Simulation summary

r2SCAN predicts that cubic ZrRu3B (Pm-3m, no. 221) has a bulk elastic modulus of 252 GPa.

HSE06 gives Ruddlesden–Popper Ba3Zr2O7 a calculated band-gap energy of 4.69 eV.

r2SCAN+rVV10 gives monoclinic Ag16AuSn7Te8S16 (Cm, no. 8) a volume of 26.3 Å³/atom.

r2SCAN predicts that Sc4Se3S (P-3m1) has a calculated band-gap energy of 0.00 eV.

r2SCAN gives the monoclinic Sr3MgGe2O8 (11-2) surface (C2/c, no. 15) a specific surface energy of 1.07 J m-2.

r2SCAN gives the hexagonal Nd3TiSb5 (11-20) surface (P6_3/mcm, no. 193) a specific surface energy of 0.66 J m-2.

r2SCAN predicts that orthorhombic La5Ni2Al3 (Cmcm, no. 63) has an average formation energy E_f for a vacancy set of 1.31 eV.

r2SCAN predicts that orthorhombic Y2MnCo2 (Immm, no. 71) has a shear elastic modulus of 33 GPa and an elastic modulus (E) of 87 GPa.

r2SCAN gives monoclinic W15MnB16 (C2, no. 5) a volume of 10.3 Å³/atom.

r2SCAN gives Zr4CdC3 (P63/mmc) a formation energy per atom of -0.84 eV per atom.

r2SCAN predicts that Th2Zn17-type Sm2Fe15Al2 has a formation energy per atom of -0.01 eV per atom.

r2SCAN gives rhombohedral La2Ga2Se (R-3m, no. 166) a volume of 26.0 Å³/atom.